Simulation summary

- LaMg2P2 (space group No. 164): r²SCAN bulk modulus K 73 GPa